| crystal | system | theory | remark | bond cleavage energy at 0 K [eV] |
|---|---|---|---|---|
| loss of NO from Rh(CO)2(NO) to give Rh(CO)2 in the gas phase | - | B2GP-PLYP-D3(BJ)//ωB97X-D3(BJ) | not checked against measurements | 2.20 |
| the gas-phase dissociation ScMe3 → ScMe2 + CH3 | - | ωB97M-V//ωB97X-D3(BJ) | not checked against measurements | 2.93 |
| gas-phase dissociation Ni(CO)2(CNMe) → Ni(CO)2 + CNMe | CNMe: methyl isocyanide | PBE0-D3(BJ)//ωB97X-D3(BJ) | not checked against measurements | 1.60 |
| gas-phase dissociation Fe(OH)(Me-amd) → Fe(Me-amd) + OH | Me-amd: N,N'-dimethylacetamidinato | B2GP-PLYP-D3(BJ)//ωB97X-D3(BJ) | not checked against measurements; a ground state's spin is unsure | 4.70 |